Simulation summary

We ran vdW-DF-cx on ZrTaSnSe6 (P3m1) and found that its ΔE_f is -0.8 eV/atom. When Mg2Zn3S3Se2 (Cm) is calculated with BLYP, the ΔE_f is -1.1 eV/atom. We ran PET-OMAD-S (machine-learned potential) on MgZrSb (P4/nmm) and found that its ΔE_f is -0.6 eV/atom. When ZnInAlTe4 (I-4) is calculated with HSE06, the ΔE_f is -0.6 eV/atom. We ran r2SCAN on Hg6S2Te3Se (P1) and found that its ΔE_f is -0.2 eV/atom. When Hf3TiP4 (P3m1) is calculated with r2SCAN-L, the ΔE_f is -1.3 eV/atom. We ran r2SCAN+rVV10 on BaCdGa3 (I-4m2) and found that its ΔE_f is -0.5 eV/atom. When Cs2TeCl4I2 (I4/m) is calculated with SevenNet-0+D3(BJ) (machine-learned potential) (remark: doubtful: it relaxed to a cell whose proportions differ from the given one's by over 8%), the ΔE_f is -1.4 eV/atom. We ran PBEsol on TiFeCoIn (F-43m) and found that its ΔE_f is -0.2 eV/atom. We ran r2SCAN+SOC on Ta5Rh (P4/mmm) and found that its ΔE_f is -0.2 eV/atom. When BaMn2P2O (P4/mmm) is calculated with PBEsol, the ΔE_f is -1.0 eV/atom. We ran PBEsol on Al5N2As2Sb (R3m) and found that its ΔE_f is -0.3 eV/atom. We ran r2SCAN on HfPt2 (Cmcm) and found that its ΔE_f is -1.1 eV/atom. We ran PBEsol on TiCuPt (P63/mmc) and found that its ΔE_f is -0.6 eV/atom. We ran HSE06 on ZrPtIn (P-62m) and found that its ΔE_f is -1.0 eV/atom. When BAlIn2N3P (Amm2) is calculated with r2SCAN+rVV10, the ΔE_f is -0.4 eV/atom.